{"formula": "Zn3S2Se", "sg": "R3m, rhombohedral", "case": "(11-20)-oriented surface, d_slab = 3.9 Å", "xc": "PBEsol", "surface energy [J/m2]": 0.4}
{"formula": "SnSi3O8", "sg": "Immm, orthorhombic", "case": "Sn_Si^{0} (4-fold site), 36-atom supercell, elemental reference states", "xc": "MACE-MPA-0 (machine-learned potential)", "formation energy [eV]": 3.7}
{"formula": "MgZnF4", "sg": "Cmmm, orthorhombic", "case": "In_Zn, substituted fraction x = 1/4", "xc": "PBE", "lattice constant a [Å]": 6.852, "lattice constant b [Å]": 6.834, "lattice constant c [Å]": 3.186, "mean distance from the doped site to its 6 nearest neighbours [Å]": 2.257, "change in volume per atom [%]": 5.617}
{"formula": "HfPtGe2", "sg": "Pmn2_1, orthorhombic", "case": "(100)-oriented surface, d_slab = 5.7 Å", "xc": "PBEsol", "work function [eV]": 4.4}
{"formula": "MgZn4O5", "sg": "I4/mmm", "xc": "r2SCAN", "lattice constant a [Å]": 3.010, "lattice constant c [Å]": 21.28}
{"formula": "thenardite (anhydrous sodium sulfate)", "sg": "Fddd, orthorhombic", "xc": "PBE", "mean electron effective mass [m_e]": 0.53}
{"formula": "Ge3Si3N8", "sg": "P-6, hexagonal", "case": "V_Ge^{0}, periodic cell with 42 atoms", "xc": "PBEsol", "mean outward shift of the defect site's first shell of neighbours [Å]": 0.031, "largest shift of a host atom [Å]": 0.224}
{"formula": "Ga4SbAs3", "sg": "P-43m, cubic", "xc": "PET-OMat-S (machine-learned potential)", "bulk modulus [GPa]": 54}
{"formula": "RbMnBr3 (rubidium manganese bromide)", "sg": "P6_3/mmc, hexagonal", "case": "(10-10)-oriented surface, d_slab = 6.6 Å", "xc": "PBE", "net magnetic moment [μB/atom]": 1.0}
{"formula": "PdNiGe2", "sg": "Pmn21", "case": "(100) surface, 7.0 Å film", "xc": "PBE", "remark": "doubtful: it includes the strain energy of another functional's geometry", "surface energy [J/m2]": 1.2}
{"formula": "CoCu", "sg": "P-6m2, hexagonal", "case": "(11-20)-oriented surface, d_slab = 8.6 Å", "xc": "PBE", "work function [eV]": 3.9}
{"formula": "Al2CS", "sg": "R-3m, rhombohedral", "case": "(11-20)-oriented surface, d_slab = 8.0 Å", "xc": "PBE", "work function [eV]": 4.8}